formula & space group & theory & LTC in the direction of easiest heat flow at 300 K from the phonon Boltzmann equation at the r2SCAN level [W m⁻¹ K⁻¹] \\
\hline
orthorhombic AgInTeSe & I2$_1$2$_1$2$_1$, #24 & r²SCAN+rVV10 & 0.77 \\
monoclinic CsPO$_3$ & P2$_1$/c, #14 & r²SCAN+rVV10 & 3.56 \\